Calculated properties

Calculations on a RhNbTaTi(110) slab [No. 99] (film thickness 6.7 Å) with DFT-r2SCAN yield a mean distance to the closest neighbouring atom of 2.682 Å, a z_max − z_min of the slab's atomic positions of 4.707 Å and a minimum distance between any two atoms of 2.589 Å.
With DFT-HSE06, we obtain for a Zn3Cd2Se2Te3(010) slab [No. 8] (film thickness 4.3 Å) a mean distance to the closest neighbouring atom of 2.511 Å, a z_max − z_min of the slab's atomic positions of 3.198 Å and a minimum distance between any two atoms of 2.410 Å.
Calculations on the (001) surface of Sc3Ga2N5 [Immm] (7.7 Å film) with DFT-HSE06 yield a mean distance to the closest neighbouring atom of 2.084 Å, a z_max − z_min of the slab's atomic positions of 5.967 Å and a minimum distance between any two atoms of 2.035 Å.
With HSE06+D3, we obtain for a freestanding sheet of InSiTe3 [No. 12] (2 monolayers) a mean distance to the closest neighbouring atom of 2.561 Å, a distance between the outermost atomic planes of 11.16 Å and an average interlayer spacing of 7.388 Å.
With DFT-r2SCAN, we obtain for the (110) surface of Ti3MoCu2 [P4/mmm] (6.7 Å film) a mean distance to the closest neighbouring atom of 2.582 Å, a z_max − z_min of the slab's atomic positions of 4.419 Å and a minimum distance between any two atoms of 2.526 Å.
With DFT-r2SCAN, we obtain for an Y4C2Te(11-20) slab [No. 166] (film thickness 7.4 Å) a mean distance to the closest neighbouring atom of 2.420 Å, a z_max − z_min of the slab's atomic positions of 6.862 Å and a minimum distance between any two atoms of 2.284 Å.
Calculations on a GaPd2Mg(110) slab [No. 225] (film thickness 6.5 Å) with DFT-r2SCAN yield a mean distance to the closest neighbouring atom of 2.617 Å, a z_max − z_min of the slab's atomic positions of 4.845 Å and a minimum distance between any two atoms of 2.543 Å.
With DFT-r2SCAN, we obtain for a Zn2NiFe(110) slab [No. 123] (film thickness 5.5 Å) a mean distance to the closest neighbouring atom of 2.455 Å, a z_max − z_min of the slab's atomic positions of 3.811 Å and a minimum distance between any two atoms of 2.404 Å.
Calculations on a K2N2Cl(010) slab [No. 12] (film thickness 6.3 Å) with DFT-r2SCAN yield a mean distance to the closest neighbouring atom of 2.183 Å, a z_max − z_min of the slab's atomic positions of 4.519 Å and a minimum distance between any two atoms of 1.145 Å.
With DFT-PBEsol, we obtain for a (001)-oriented film of CoTh (≈8 Å thick, Co → Ir substitution at the outermost Co sites) a mean distance to the closest neighbouring atom of 2.715 Å, a distance between the outermost atomic planes of 6.010 Å and a minimum distance d_min from a substitution site to any atom in the rest of the slab of 2.721 Å.
Calculations on the (100) surface of BaI4 [P-1] (5.7 Å film) with DFT-r2SCAN yield a mean distance to the closest neighbouring atom of 3.084 Å, a z_max − z_min of the slab's atomic positions of 4.649 Å and a minimum distance between any two atoms of 2.869 Å.
With DFT-r2SCAN, we obtain for a PtRu(11-20) slab [No. 187] (film thickness 4.1 Å) a mean distance to the closest neighbouring atom of 2.492 Å, a z_max − z_min of the slab's atomic positions of 2.688 Å and a minimum distance between any two atoms of 2.352 Å.
Calculations on an AlIn2Sb3(010) slab [No. 44] (film thickness 6.8 Å) with DFT-HSE06 yield a mean distance to the closest neighbouring atom of 2.747 Å, a z_max − z_min of the slab's atomic positions of 4.902 Å and a minimum distance between any two atoms of 2.713 Å.
Calculations on the (010) surface of La2CuSi2 [C2/m] (4.2 Å film) with DFT-r2SCAN yield a mean distance to the closest neighbouring atom of 2.545 Å, a z_max − z_min of the slab's atomic positions of 2.817 Å and a minimum distance between any two atoms of 2.285 Å.
Calculations on the (100) surface of VCo2NiSi5 [Imm2] (7.5 Å film) with DFT-r2SCAN yield a mean distance to the closest neighbouring atom of 2.270 Å, a z_max − z_min of the slab's atomic positions of 5.720 Å and a minimum distance between any two atoms of 2.198 Å.
Calculations on an AlInSb2(100) slab [No. 115] (film thickness 6.7 Å) with DFT-HSE06 yield a mean distance to the closest neighbouring atom of 2.733 Å, a z_max − z_min of the slab's atomic positions of 5.179 Å and a minimum distance between any two atoms of 2.660 Å.
Calculations on a NiCoW2(010) slab [No. 12] (film thickness 4.2 Å) with DFT-PBEsol yield a mean distance to the closest neighbouring atom of 2.434 Å, a z_max − z_min of the slab's atomic positions of 2.462 Å and a minimum distance between any two atoms of 2.267 Å.
Calculations on a PdCoV2(110) slab [No. 123] (film thickness 7.4 Å) with DFT-r2SCAN yield a mean distance to the closest neighbouring atom of 2.435 Å, a z_max − z_min of the slab's atomic positions of 5.868 Å and a minimum distance between any two atoms of 2.326 Å.
Calculations on a SnNi2Sb(100) slab [No. 59] (film thickness 11.9 Å) with DFT-r2SCAN yield a mean distance to the closest neighbouring atom of 2.519 Å, a z_max − z_min of the slab's atomic positions of 10.03 Å and a minimum distance between any two atoms of 2.462 Å.
Calculations on a freestanding sheet of Ga2SeS [No. 160] (3 monolayers) with r2SCAN+D3(BJ) yield a mean distance to the closest neighbouring atom of 2.393 Å, a distance between the outermost atomic planes of 20.46 Å and an average interlayer spacing of 7.897 Å.
Calculations on the (110) surface of Sr3CaZn2 [P4/mmm] (5.5 Å film) with DFT-r2SCAN yield a mean distance to the closest neighbouring atom of 3.248 Å, a z_max − z_min of the slab's atomic positions of 3.001 Å and a minimum distance between any two atoms of 3.131 Å.
Calculations on a (100) film of ScAuAg (about 9 Å thick, with Cu for the outermost Ag) with DFT-PBEsol yield a mean distance to the closest neighbouring atom of 2.713 Å, a distance between the outermost atomic planes of 6.832 Å and a minimum distance d_min from a substitution site to any atom in the rest of the slab of 2.647 Å.
With DFT-PBEsol, we obtain for a CoLaBC(100) slab [No. 129] (film thickness 9.3 Å) a mean distance to the closest neighbouring atom of 1.890 Å, a z_max − z_min of the slab's atomic positions of 7.444 Å and a minimum distance between any two atoms of 1.452 Å.
With DFT-r2SCAN, we obtain for a CuZr8(100) slab [No. 139] (film thickness 14.2 Å) a mean distance to the closest neighbouring atom of 2.984 Å, a z_max − z_min of the slab's atomic positions of 12.41 Å and a minimum distance between any two atoms of 2.641 Å.
Calculations on the (0001) surface of CaPd3Au2 [R-3m] (14.0 Å film) with DFT-r2SCAN yield a mean distance to the closest neighbouring atom of 2.814 Å, a z_max − z_min of the slab's atomic positions of 12.68 Å and a minimum distance between any two atoms of 2.781 Å.
With DFT-r2SCAN, we obtain for a GaRhSb(110) slab [No. 216] (film thickness 10.8 Å) a mean distance to the closest neighbouring atom of 2.586 Å, a z_max − z_min of the slab's atomic positions of 9.007 Å and a minimum distance between any two atoms of 2.481 Å.
With DFT-r2SCAN, we obtain for an In3Sc2La(101) slab [No. 123] (film thickness 10.3 Å) a mean distance to the closest neighbouring atom of 3.058 Å, a z_max − z_min of the slab's atomic positions of 8.761 Å and a minimum distance between any two atoms of 2.912 Å.
Calculations on the (100) surface of LaTiIr2Ga [I-4m2] (8.1 Å film) with DFT-r2SCAN yield a mean distance to the closest neighbouring atom of 2.593 Å, a z_max − z_min of the slab's atomic positions of 6.115 Å and a minimum distance between any two atoms of 2.429 Å.
With DFT-r2SCAN, we obtain for the (10-10) surface of Sc6IrSb2 [P-62m] (13.2 Å film) a mean distance to the closest neighbouring atom of 2.821 Å, a z_max − z_min of the slab's atomic positions of 11.37 Å and a minimum distance between any two atoms of 2.614 Å.
With DFT-r2SCAN, we obtain for the (100) surface of MgY4In3 [I4/mmm] (13.1 Å film) a mean distance to the closest neighbouring atom of 3.222 Å, a z_max − z_min of the slab's atomic positions of 10.92 Å and a minimum distance between any two atoms of 3.185 Å.
With DFT-r2SCAN, we obtain for a pyrite-type FeTe2(001) slab (film thickness 15.4 Å) a mean distance to the closest neighbouring atom of 2.543 Å, a z_max − z_min of the slab's atomic positions of 14.15 Å and a minimum distance between any two atoms of 2.465 Å.
Calculations on a Sn2Sc6O(0001) slab [No. 164] (film thickness 15.3 Å) with DFT-r2SCAN yield a mean distance to the closest neighbouring atom of 2.426 Å, a z_max − z_min of the slab's atomic positions of 13.01 Å and a minimum distance between any two atoms of 2.208 Å.